Simulation summary

Task: estimate the HSE06 result for BeAg2SnS4 in I-4.
Answer: computed smallest direct gap 2.139 eV and hole mass (harmonic mean over directions) 0.672 m_e